Computed values

Compound & System & Theory & Remark & Result \\
\hline
SiH$_2$-Si + HF reaction in water (Si–Si cleavage, (100)-like edge of the H-capped Si10 cage) & 3 additional explicit water molecules, 1 M etchant, associative mechanism & r2SCAN-D4/SMD//B3LYP-D4 & this method missed its lab check & Gibbs free energy of the reactant complex relative to the separated reactants at 25 °C 27.2 kJ mol⁻¹; ΔG(INT1, adduct) at 25 °C relative to separated reactants 73.5 kJ mol⁻¹; relative Gibbs energy ΔG of INT2 (bond cleaved, incoming group bound to the central atom, 25 °C, separated reactants as zero) 96.5 kJ mol⁻¹; Gibbs energy ΔG of the post-reactive complex relative to the reactants at infinite separation (25 °C) -11.7 kJ mol⁻¹ \\
HF$_2$⁻-induced rupture of the Si–Si bond in the model SiGe cluster Si(OH)$_3$-Si(SiH$_3$)(GeH$_3$)$_2$ in water & 3 additional explicit water molecules, 1 M etchant, associative mechanism & ωB97M-V/SMD//B3LYP-D4 & this method missed its lab check & Gibbs free energy of the reactant complex relative to the separated reactants at 25 °C 6.4 kJ mol⁻¹; relative Gibbs energy of TS1 (Si-F formation, 25 °C, separated reactants taken as zero) 52.0 kJ mol⁻¹; ΔG(INT1, adduct) at 25 °C relative to separated reactants 25.2 kJ mol⁻¹; free energy of the second transition state (Si–Si bond breaking) with respect to the isolated reactants at 25 °C 36.3 kJ mol⁻¹; relative Gibbs energy ΔG of INT2 (bond cleaved, incoming group bound to the central atom, 25 °C, separated reactants as zero) 4.2 kJ mol⁻¹; TS3 free energy referenced to the free reactants (H transfer, 25 °C) 15.7 kJ mol⁻¹ \\
the aqueous cleavage of the In-O bond of InCl2(H2O)-OIn(OH)2(H2O) (a cluster model of In2O3) by HF with H3O⁺ & 3 further explicit waters, etchant at 1 mol/L, its parts already together, a path on which the metal first binds the new group & LC-ωPBE-D3(BJ)/SMD//B3LYP-D4 & this method missed its lab check; a structure keeps a stray imaginary mode; includes the metal's uptake of water; the metal may hold too few waters; forms with a further bridge, which can be much lower, were left out & Gibbs free energy of the reactant complex relative to the separated reactants at 25 °C -107.4 kJ mol⁻¹ \\
reaction in water in which HO$_2$⁻ retains its O–O bond while cleaving the Si–N bond of a Si(CH$_2$SiH$_3$)(OH)$_2$-NHSiH$_3$ cluster used to model SiCN & 3 additional explicit water molecules, 1 M etchant, associative mechanism & ωB97M-V/C-PCM//B3LYP-D4 & this method missed its lab check & Gibbs free energy of the reactant complex relative to the separated reactants at 25 °C -15.0 kJ mol⁻¹; relative Gibbs energy of TS1 (Si-O formation, 25 °C, separated reactants taken as zero) 27.5 kJ mol⁻¹; ΔG(INT1, adduct) at 25 °C relative to separated reactants 13.8 kJ mol⁻¹; Gibbs free energy of the second transition state (H transfer) relative to the separated reactants at 25 °C 49.3 kJ mol⁻¹; Gibbs free energy of the second intermediate (adduct) relative to the separated reactants at 25 °C 28.2 kJ mol⁻¹; Gibbs free energy of TS3 (Si-N bond cleavage and H transfer) relative to the separated reactants at 25 °C 36.6 kJ mol⁻¹ \\
oxidation of the Ga–P bond in the GaP cluster model Ga(OH)$_2$(H$_2$O)-PH$_2$ by H$_2$O$_2$ in aqueous solution & 1 extra explicit H2O, etchant concentration 1 mol/L, multi-step oxidative route & r2SCAN-D4/SMD//B3LYP-D4 & this method missed its lab check; includes the metal's uptake of water; the metal may hold too few waters & Gibbs free energy of the reactant complex relative to the separated reactants at 25 °C -7.7 kJ mol⁻¹; relative Gibbs energy of TS1 (Ga-O formation, 25 °C, separated reactants taken as zero) 25.3 kJ mol⁻¹; Gibbs free energy at 25 °C of intermediate Int1 (after the metal binds a new ligand other than water, before bond cleavage) referenced to the infinitely separated reactants 8.1 kJ mol⁻¹; ΔG(TS2, 3 H transfers) vs. separated reactants at 25 °C 51.4 kJ mol⁻¹; Gibbs free energy of the second intermediate (bond intact, new non-water ligand on the metal) relative to the separated reactants at 25 °C 10.8 kJ mol⁻¹; relative free energy of the third TS with respect to the separated reactants, P-O forms, Ga-P breaks, O-O breaks and H transfers, 25 °C 39.1 kJ mol⁻¹ \\
In(OH)$_2$(H$_2$O)–AsH$_2$ + H$_3$O⁺(aq) (In–As acid hydrolysis, InAs cluster model) & etchant at 1 mol/L, no additional explicit waters, hydrolysis path & r2SCAN-D4/SMD//B3LYP-D4 & this method missed its lab check; includes the metal's uptake of water; the metal may hold too few waters; with so few waters the separated reactants lie too high, so the etchant seems too reactive & Gibbs free energy of the reactant complex relative to the separated reactants at 25 °C -99.6 kJ mol⁻¹; free energy of the first TS referenced to the isolated reactants, 2 H transferred, T = 25 °C 9.3 kJ mol⁻¹; free energy of the intermediate with respect to the isolated reactants at 25 °C (bond unbroken, no new group on the metal center except water) -46.2 kJ mol⁻¹; Gibbs energy at 25 °C of the second transition state, where the indium–arsenic bond breaks, referenced to infinitely separated reactants -5.2 kJ mol⁻¹; Gibbs energy ΔG of the post-reactive complex relative to the reactants at infinite separation (25 °C) -9.9 kJ mol⁻¹ \\
Hf-O bond breaking by HF$_2$⁻(aq) in HfO$_2$ modeled as a Hf(OH)F$_2$-OHf(OH)$_3$ cluster & 3 added explicit waters, c(etchant) = 1 mol/L, via initial addition of the new group to the metal & ωB97M-V/SMD//B3LYP-D4 & this method missed its lab check; includes the metal's uptake of water; the metal may hold too few waters; forms with a further bridge, which can be much lower, were left out & Gibbs free energy of the reactant complex relative to the separated reactants at 25 °C -92.0 kJ mol⁻¹; G(TS1) − G(separated reactants) for Hf–F bond formation with H transfer at 25 °C -84.9 kJ mol⁻¹; Gibbs free energy at 25 °C of intermediate Int1 (after the metal binds a new ligand other than water, before bond cleavage) referenced to the infinitely separated reactants -168.1 kJ mol⁻¹; Gibbs free energy ΔG at 25 °C of the second transition state, in which the Hf–F bond forms and hydrogen is transferred, referenced to infinitely separated reactants -132.0 kJ mol⁻¹; Gibbs free energy of the second intermediate (bond intact, new non-water ligand on the metal) relative to the separated reactants at 25 °C -205.0 kJ mol⁻¹; Gibbs free energy of TS3 (Hf-O bond cleavage) relative to the separated reactants at 25 °C -146.4 kJ mol⁻¹ \\
the aqueous cleavage of the Al-N bond of Al(OH)2(H2O)-NH2 (a cluster model of AlN) by HBr & 3 further explicit waters, etchant at 1 mol/L, its parts already together, a path on which the metal first binds the new group & ωB97M-V/SMD//B3LYP-D4 & this method missed its lab check; includes the metal's uptake of water; the metal may hold too few waters & Gibbs free energy of the reactant complex relative to the separated reactants at 25 °C -23.3 kJ mol⁻¹; G(TS1) − G(separated reactants) for Al–Br bond formation with H transfer at 25 °C -1.2 kJ mol⁻¹; Gibbs free energy of the intermediate (bond intact, new non-water ligand on the metal) relative to the separated reactants at 25 °C -5.0 kJ mol⁻¹; Gibbs energy at 25 °C of the second transition state, where the aluminum–nitrogen bond breaks, referenced to infinitely separated reactants 32.6 kJ mol⁻¹; Gibbs energy ΔG of the post-reactive complex relative to the reactants at infinite separation (25 °C) -15.8 kJ mol⁻¹ \\
the aqueous cleavage of the Ge-O bond of Ge(GeH3)(OH)2-OGeH3 (a cluster model of germanium's native oxide) by H3PO4 & 3 further explicit waters, etchant at 1 mol/L, associative path & ωB97M-V/C-PCM//B3LYP-D4 & this method missed its lab check & Gibbs free energy of the reactant complex relative to the separated reactants at 25 °C 0.2 kJ mol⁻¹; G(TS1) − G(separated reactants) for Ge–O bond formation with H transfer at 25 °C 58.5 kJ mol⁻¹; ΔG$_{IM}$ relative to the sum of the isolated reactants (adduct intermediate, T = 25 °C) 26.8 kJ mol⁻¹; Gibbs energy ΔG of the post-reactive complex relative to the reactants at infinite separation (25 °C) 18.7 kJ mol⁻¹ \\
the aqueous cleavage of the Si-H bond of SiH2(OH)-H by HF & 3 further explicit waters, etchant at 1 mol/L, associative path & DLPNO-CCSD(T)/CBS//B3LYP-D4 plus ωB97M-V/SMD solvation & this method missed its lab check & Gibbs free energy of the reactant complex relative to the separated reactants at 25 °C 20.3 kJ mol⁻¹; ΔG$_{IM}$ relative to the sum of the isolated reactants (adduct intermediate, T = 25 °C) 66.1 kJ mol⁻¹; Gibbs free energy of TS2 (Si–H bond cleavage with H transfer) relative to the separated reactants at 25 °C 71.0 kJ mol⁻¹; Gibbs energy ΔG of the post-reactive complex relative to the reactants at infinite separation (25 °C) -83.3 kJ mol⁻¹ \\
Si–C bond scission by water in the low-k SiOCH cluster model SiF$_3$–CH$_3$ under aqueous conditions & associative route in pure H₂O, 6 explicit waters in addition to the reactants & ωB97M-V/C-PCM//B3LYP-D4 & this method missed its lab check & Gibbs free energy of the reactant complex relative to the separated reactants at 25 °C 30.8 kJ mol⁻¹; relative Gibbs energy of TS1 (Si-O formation, 25 °C, separated reactants taken as zero) 38.3 kJ mol⁻¹; ΔG(INT1, adduct) at 25 °C relative to separated reactants 40.1 kJ mol⁻¹; Gibbs free energy of the second intermediate (adduct) relative to the separated reactants at 25 °C 33.2 kJ mol⁻¹; Gibbs free energy of TS3 relative to separated reactants, Si-C cleavage with H transfer, at 25 °C 149.3 kJ mol⁻¹; Gibbs energy ΔG of the post-reactive complex relative to the reactants at infinite separation (25 °C) -56.7 kJ mol⁻¹ \\
aqueous cleavage of the Si-O bond of Si(OH)2-O in the ring Si(OH)2O(SiH2O)3 (a cluster model of SiO2) by OH⁻ with N(CH3)4⁺ & 3 more waters included explicitly, 1 mol dm⁻³ etchant with its components already associated, proceeds associatively & PBE0-D3(BJ)/SMD//B3LYP-D4 & this method missed its lab check & Gibbs free energy of the reactant complex relative to the separated reactants at 25 °C -22.4 kJ mol⁻¹; G(TS1) − G(separated reactants) for Si–O bond formation with H transfer at 25 °C 35.8 kJ mol⁻¹; ΔG$_{IM}$ relative to the sum of the isolated reactants (adduct intermediate, T = 25 °C) 4.0 kJ mol⁻¹; Gibbs energy at 25 °C of the second transition state, where the silicon–oxygen bond breaks, referenced to infinitely separated reactants 24.9 kJ mol⁻¹; Gibbs energy ΔG of the post-reactive complex relative to the reactants at infinite separation (25 °C) -28.6 kJ mol⁻¹ \\
the aqueous cleavage of the Si-O bond of Si(OH)3-OPO(OH)2 (a cluster model of phosphosilicate glass) by HF with H3PO4 & 3 further explicit waters, etchant at 1 mol/L, its parts already together, associative path & r2SCAN-D4/SMD//B3LYP-D4 & this method missed its lab check & Gibbs free energy of the reactant complex relative to the separated reactants at 25 °C -18.9 kJ mol⁻¹; free energy of TS1 with respect to the isolated reactants at 25 °C (Si–F formation with 2 H transfers) 19.0 kJ mol⁻¹; ΔG$_{IM}$ relative to the sum of the isolated reactants (adduct intermediate, T = 25 °C) -19.7 kJ mol⁻¹; Gibbs energy at 25 °C of the second transition state, where the silicon–oxygen bond breaks, referenced to infinitely separated reactants -8.4 kJ mol⁻¹; Gibbs energy ΔG of the post-reactive complex relative to the reactants at infinite separation (25 °C) -41.7 kJ mol⁻¹ \\
neutral aqueous hydrolysis of Ga(OH)F(H$_2$O)–NHGa(OH)$_2$(H$_2$O) (a cluster mimicking GaN) at the Ga–N bond & hydrolysis pathway, in pure water, 3 extra water molecules treated explicitly & LC-ωPBE-D3(BJ)/SMD//B3LYP-D4 & this method missed its lab check; includes the metal's uptake of water; the metal may hold too few waters; forms with a further bridge, which can be much lower, were left out & Gibbs free energy of the reactant complex relative to the separated reactants at 25 °C -4.7 kJ mol⁻¹; Gibbs free energy of activation for Ga–N bond cleavage at 25 °C relative to the separated reactants 56.1 kJ mol⁻¹; Gibbs energy ΔG of the post-reactive complex relative to the reactants at infinite separation (25 °C) -16.8 kJ mol⁻¹ \\
aqueous cleavage of the Si-Si bond of SiH(OSiH3)(SiH3)-SiH3 (a cluster model of silicon's native oxide) by water (helped by NH3) & 3 additional explicit water molecules, 1 M etchant, associative mechanism & ωB97M-V/C-PCM//B3LYP-D4 & this method missed its lab check & Gibbs free energy of the reactant complex relative to the separated reactants at 25 °C 41.3 kJ mol⁻¹; G(TS1) − G(separated reactants) for Si–O bond formation with H transfer at 25 °C 46.9 kJ mol⁻¹; ΔG(INT1, adduct) at 25 °C relative to separated reactants 46.2 kJ mol⁻¹; free energy of the second transition state (Si–Si bond breaking) with respect to the isolated reactants at 25 °C 60.8 kJ mol⁻¹; relative Gibbs energy ΔG of INT2 (bond cleaved, incoming group bound to the central atom, 25 °C, separated reactants as zero) 45.6 kJ mol⁻¹; TS3 free energy referenced to the free reactants (H transfer, 25 °C) 49.1 kJ mol⁻¹ \\
splitting of the silicon–bromine bond of Si(SiH$_3$)$_3$–Br (a cluster mimicking silicon etched with a halogen) by OH⁻ in water & 6 extra explicit H2O, [etchant] = 1 M, direct route, no adduct & ωB97M-V/SMD//B3LYP-D4 & this method missed its lab check & Gibbs free energy of the reactant complex relative to the separated reactants at 25 °C 26.3 kJ mol⁻¹; Gibbs energy ΔG of the post-reactive complex relative to the reactants at infinite separation (25 °C) -84.4 kJ mol⁻¹ \\
hydrolysis of the Si–N bond in the silicon nitride cluster model SiF$_3$-N(SiH$_3$)$_2$ by water in aqueous solution & associative route in pure H₂O, 4 explicit waters in addition to the reactants & LC-ωPBE-D3(BJ)/SMD//B3LYP-D4 & this method missed its lab check & Gibbs free energy of the reactant complex relative to the separated reactants at 25 °C 29.0 kJ mol⁻¹; ΔG(INT1, adduct) at 25 °C relative to separated reactants 3.6 kJ mol⁻¹; Gibbs free energy of the second transition state (H transfer) relative to the separated reactants at 25 °C 4.2 kJ mol⁻¹; Gibbs free energy of the second intermediate (adduct) relative to the separated reactants at 25 °C 5.8 kJ mol⁻¹; TS3 free energy referenced to the free reactants (H transfer, 25 °C) 27.7 kJ mol⁻¹; ΔG(separated reactants → adduct IM3) at 25 °C 5.5 kJ mol⁻¹ \\
aqueous-phase reaction of OH⁻/N(CH$_3$)$_4$⁺ with the low-k OSG model cluster Si(OH)F$_2$–CH$_3$ that breaks the Si–C bond & 3 more waters included explicitly, 1 mol dm⁻³ etchant with its components already associated, proceeds associatively & r2SCAN-D4/SMD//B3LYP-D4 & this method missed its lab check & Gibbs free energy of the reactant complex relative to the separated reactants at 25 °C -31.3 kJ mol⁻¹; free energy of TS1 with respect to the isolated reactants at 25 °C (Si–O formation with 2 H transfers) 28.2 kJ mol⁻¹; ΔG$_{IM}$ relative to the sum of the isolated reactants (adduct intermediate, T = 25 °C) -27.1 kJ mol⁻¹; free energy of the second transition state (Si–C bond breaking and hydrogen transfer) relative to the isolated reactants at 25 °C 100.5 kJ mol⁻¹; Gibbs energy ΔG of the post-reactive complex relative to the reactants at infinite separation (25 °C) -133.5 kJ mol⁻¹ \\
Al-O bond breaking by HF$_2$⁻(aq) in Al$_2$O$_3$ modeled as an AlF$_2$(H$_2$O)-OAl(OH)$_2$(H$_2$O) cluster & 3 added explicit waters, c(etchant) = 1 mol/L, via initial addition of the new group to the metal & PBE0-D3(BJ)/SMD//B3LYP-D4 & this method missed its lab check; includes the metal's uptake of water; the metal may hold too few waters; forms with a further bridge, which can be much lower, were left out & Gibbs free energy of the reactant complex relative to the separated reactants at 25 °C -27.1 kJ mol⁻¹; free energy of TS1 with respect to the isolated reactants at 25 °C (Al–F formation with 2 H transfers) 4.6 kJ mol⁻¹ \\
aqueous cleavage of the Ge-O bond of Ge(GeH3)2(OH)-OGeH3 (a cluster model of germanium's native oxide) by acid hydrolysis with H3O⁺ & 3 additional explicit water molecules, 1 M etchant, associative mechanism & r2SCAN-D4/SMD//B3LYP-D4 & this method missed its lab check & Gibbs free energy of the reactant complex relative to the separated reactants at 25 °C 13.5 kJ mol⁻¹; relative Gibbs energy of TS1 (Ge-O formation, 25 °C, separated reactants taken as zero) 35.6 kJ mol⁻¹; ΔG$_{IM}$ relative to the sum of the isolated reactants (adduct intermediate, T = 25 °C) 32.8 kJ mol⁻¹; ΔG‡ of the second TS (Ge–O scission with H transfer, 25 °C) measured from the separated reactants 30.9 kJ mol⁻¹; Gibbs energy ΔG of the post-reactive complex relative to the reactants at infinite separation (25 °C) 19.1 kJ mol⁻¹ \\
the aqueous oxidation of the Si-Si bond of SiH3-SiH3 (a cluster model of silicon) by H2O2 & 6 further explicit waters, etchant at 1 mol/L, multistep oxidation & r2SCAN-D4/SMD//B3LYP-D4 & this method missed its lab check & Gibbs free energy of the reactant complex relative to the separated reactants at 25 °C 27.0 kJ mol⁻¹; free energy of TS1 with respect to the isolated reactants at 25 °C (Si–O formation with 2 H transfers) 86.7 kJ mol⁻¹; ΔG$_{IM}$ relative to the sum of the isolated reactants (adduct intermediate, T = 25 °C) 76.2 kJ mol⁻¹; ΔG(TS2) vs. separated reactants (Si–O forming, Si–Si and O–O breaking, 2 H transfers, 25 °C) 73.7 kJ mol⁻¹; Gibbs energy ΔG of the post-reactive complex relative to the reactants at infinite separation (25 °C) -459.8 kJ mol⁻¹ \\
Zr-O bond breaking by OH⁻(aq) in ZrO$_2$ modeled as a Zr(OH)$_3$-OZr(OH)$_3$ cluster & reactants plus 2 explicit H2O, etchant conc. 1 M, hydrolysis route & LC-ωPBE-D3(BJ)/SMD//B3LYP-D4 & this method missed its lab check; includes the metal's uptake of water; the metal may hold too few waters; forms with a further bridge, which can be much lower, were left out & Gibbs free energy of the reactant complex relative to the separated reactants at 25 °C -90.8 kJ mol⁻¹; Gibbs free energy of activation for Zr–O bond cleavage at 25 °C relative to the separated reactants -43.4 kJ mol⁻¹; Gibbs energy ΔG of the post-reactive complex relative to the reactants at infinite separation (25 °C) -56.6 kJ mol⁻¹ \\
oxidation of SiH$_2$(NH$_2$)-H at its Si-H bond by HO$_2$⁻ in aqueous solution (cluster model of H-rich nitride or polysilazane) & stepwise oxidation mechanism, 3 additional explicit waters, etchant concentration 1 mol/L & r2SCAN-D4/SMD//B3LYP-D4 & this method missed its lab check & Gibbs free energy of the reactant complex relative to the separated reactants at 25 °C 9.1 kJ mol⁻¹; ΔG(INT1, adduct) at 25 °C relative to separated reactants 8.1 kJ mol⁻¹; Gibbs free energy of the second transition state (H transfer) relative to the separated reactants at 25 °C 11.1 kJ mol⁻¹; Gibbs free energy of the second intermediate (adduct) relative to the separated reactants at 25 °C -28.1 kJ mol⁻¹; free energy of the Si–O bond-forming transition state TS3 relative to the isolated reactants at 25 °C 21.7 kJ mol⁻¹; ΔG(separated reactants → adduct IM3) at 25 °C -12.9 kJ mol⁻¹ \\